Computed values

Ni2 P1 S2 Sb1 (space group P2_1, No. 4) by PBE => crystallographic density D_x 5.742 g/cm^3, average nearest-neighbor distance ⟨d_NN⟩ 2.288 Å, unit-cell parameter a 5.777 Å, cell length b 5.761 Å, c-axis length 5.808 Å, β angle of the conventional unit cell 90.12 degrees
ordered Cd0.8Hg0.2Se (space group Imm2, No. 44) by r2SCAN => crystallographic density D_x 5.971 g/cm^3, average nearest-neighbor distance ⟨d_NN⟩ 2.660 Å, unit-cell parameter a 4.352 Å, cell length b 21.74 Å, c-axis length 6.144 Å, average distance from Se to its 4 nearest neighbors 2.663 Å
Fe7Co5Pt2 intermetallic (space group Cmmm, No. 65) by PBE => crystallographic density D_x 10.28 g/cm^3, average nearest-neighbor distance ⟨d_NN⟩ 2.474 Å, unit-cell parameter a 4.129 Å, cell length b 30.06 Å, c-axis length 2.801 Å, average distance from Pt to its 14 nearest neighbors 2.804 Å
LiAgBi2I8 (lithium silver bismuth iodide) (space group C2/m, No. 12) by r2SCAN => crystallographic density D_x 5.395 g/cm^3, average nearest-neighbor distance ⟨d_NN⟩ 3.050 Å, unit-cell parameter a 15.09 Å, cell length b 8.840 Å, c-axis length 8.648 Å, β angle of the conventional unit cell 124.3 degrees
Sc5Ga3O12 (scandium gallium oxide) (space group R3, No. 146) by PBE => crystallographic density D_x 4.639 g/cm^3, average nearest-neighbor distance ⟨d_NN⟩ 1.999 Å, unit-cell parameter a 5.253 Å, c-axis length 28.12 Å, average distance from Sc to its 6 nearest neighbors 2.132 Å, average distance from Ga to its 6 nearest neighbors 2.057 Å
Cd2 O8 S1 Se1 (space group Pm, No. 6) by PBE => crystallographic density D_x 4.659 g/cm^3, average nearest-neighbor distance ⟨d_NN⟩ 1.700 Å, unit-cell parameter a 4.992 Å, cell length b 6.611 Å, c-axis length 5.013 Å, β angle of the conventional unit cell 92.05 degrees
Bi1 Ge2 S5 Sb1 (space group Cm, No. 8) by r2SCAN => crystallographic density D_x 4.758 g/cm^3, average nearest-neighbor distance ⟨d_NN⟩ 2.490 Å, unit-cell parameter a 12.37 Å, cell length b 5.528 Å, c-axis length 8.650 Å, β angle of the conventional unit cell 131.3 degrees
Al3GaP3As (space group Cm) by PBE => crystallographic density D_x 3.074 g/cm^3, average nearest-neighbor distance ⟨d_NN⟩ 2.392 Å, unit-cell parameter a 13.04 Å, cell length b 3.935 Å, c-axis length 6.810 Å, β angle of the conventional unit cell 100.1 degrees
SiGe5N8 (space group Pm) by PBEsol => crystallographic density D_x 4.964 g/cm^3, average nearest-neighbor distance ⟨d_NN⟩ 1.806 Å, unit-cell parameter a 7.968 Å, cell length b 3.052 Å, c-axis length 7.984 Å, β angle of the conventional unit cell 119.9 degrees
Cu2 N1 P3 Rb2 Ti2 (space group Fmm2, No. 42) by PBEsol => crystallographic density D_x 3.746 g/cm^3, average nearest-neighbor distance ⟨d_NN⟩ 2.326 Å, unit-cell parameter a 7.646 Å, cell length b 7.925 Å, c-axis length 14.65 Å, average distance from N to its 4 nearest neighbors 2.094 Å
NbB2 (niobium boride) (space group Cmmm, No. 65) by PBEsol => crystallographic density D_x 6.971 g/cm^3, average nearest-neighbor distance ⟨d_NN⟩ 2.000 Å, average distance from Nb to its 12 nearest neighbors 2.428 Å [experiment: NbB2 (ε, hexagonal, P6/mmm): density 7 g/cm³ (theoretical density)]
Ga2O3 (gallium oxide) (space group R-3, No. 148) by PBE => crystallographic density D_x 5.873 g/cm^3, average nearest-neighbor distance ⟨d_NN⟩ 1.941 Å, unit-cell parameter a 5.102 Å, c-axis length 14.11 Å, average distance from Ga to its 6 nearest neighbors 2.039 Å [experiment: Ga2O3 (corundum, R-3c): density 6.44 g/cm³ (calculated from unit cell)]
Hf1 N4 Si2 (space group R3m, No. 160) by PBEsol => crystallographic density D_x 6.854 g/cm^3, average nearest-neighbor distance ⟨d_NN⟩ 1.867 Å, unit-cell parameter a 5.746 Å, c-axis length 14.78 Å, average distance from Si to its 3 nearest neighbors 1.844 Å
Mg3Sn intermetallic (space group Cmmm, No. 65) by PBE => crystallographic density D_x 3.417 g/cm^3, average nearest-neighbor distance ⟨d_NN⟩ 3.170 Å, unit-cell parameter a 6.341 Å, cell length b 8.862 Å, c-axis length 3.315 Å, average distance from Mg to its 12 nearest neighbors 3.207 Å
CrReO6 (chromium rhenium oxide) (space group P2_1/m, No. 11) by rev-vdW-DF2 => crystallographic density D_x 5.883 g/cm^3, average nearest-neighbor distance ⟨d_NN⟩ 1.741 Å, unit-cell parameter a 3.819 Å, cell length b 3.632 Å, c-axis length 13.60 Å, β angle of the conventional unit cell 91.06 degrees
ordered Al0.75In0.25N (space group P3m1, No. 156) by PBE => crystallographic density D_x 4.379 g/cm^3, average nearest-neighbor distance ⟨d_NN⟩ 1.929 Å, unit-cell parameter a 3.233 Å, c-axis length 10.55 Å, average distance from Al to its 4 nearest neighbors 1.939 Å, average distance from In to its 4 nearest neighbors 2.113 Å
Ba2Pd4BiAs3 (space group I4mm) by r2SCAN => crystallographic density D_x 7.911 g/cm^3, average nearest-neighbor distance ⟨d_NN⟩ 2.752 Å, unit-cell parameter a 6.280 Å, c-axis length 12.07 Å, average distance from As to its 6 nearest neighbors 2.716 Å, average distance from Bi to its 6 nearest neighbors 2.860 Å
F1 H3 Mg1 Zn1 (space group Cm, No. 8) by PBE => crystallographic density D_x 3.034 g/cm^3, average nearest-neighbor distance ⟨d_NN⟩ 1.838 Å, unit-cell parameter a 6.686 Å, cell length b 6.208 Å, c-axis length 5.902 Å, β angle of the conventional unit cell 93.38 degrees
Ba2 Bi1 Cl2 O4 Sb1 (space group Amm2, No. 38) by PBEsol => crystallographic density D_x 5.906 g/cm^3, average nearest-neighbor distance ⟨d_NN⟩ 2.436 Å, unit-cell parameter a 5.608 Å, cell length b 5.830 Å, c-axis length 12.73 Å, average distance from Sb to its 4 nearest neighbors 2.087 Å
NiPdGe (nickel palladium germanide) (space group P-62m, No. 189) by PBEsol => crystallographic density D_x 9.948 g/cm^3, average nearest-neighbor distance ⟨d_NN⟩ 2.478 Å, unit-cell parameter a 6.843 Å, c-axis length 2.936 Å, average distance from Ni to its 13 nearest neighbors 2.716 Å [experiment: NiPdGe (PbFCl type, P4/nmm): density 9.74 g/cm³ (X-ray density, X-ray diffraction)]
VMn7C2 (space group P4/mmm) by LDA (remark: doubtful) => crystallographic density D_x 7.532 g/cm^3, average nearest-neighbor distance ⟨d_NN⟩ 1.989 Å, unit-cell parameter a 5.183 Å, c-axis length 3.772 Å, average distance from C to its 6 nearest neighbors 1.850 Å
YGaO3 (space group R-3c) by PBE => crystallographic density D_x 6.038 g/cm^3, average nearest-neighbor distance ⟨d_NN⟩ 2.039 Å, unit-cell parameter a 5.492 Å, c-axis length 13.05 Å, average distance from Y to its 3 nearest neighbors 2.217 Å
SrMnO3 (strontium manganese oxide) (space group P6_3/mmc, No. 194) by PBEsol (remark: not the ground state) => crystallographic density D_x 5.200 g/cm^3, average nearest-neighbor distance ⟨d_NN⟩ 2.055 Å, unit-cell parameter a 5.402 Å, c-axis length 4.816 Å, average distance from Sr to its 12 nearest neighbors 2.813 Å
BiAsF10 (space group P4/m) by PBE+D3(BJ) => crystallographic density D_x 4.219 g/cm^3, average nearest-neighbor distance ⟨d_NN⟩ 1.890 Å, c-axis length 4.156 Å, average distance from Bi to its 6 nearest neighbors 2.018 Å, average distance from As to its 6 nearest neighbors 1.836 Å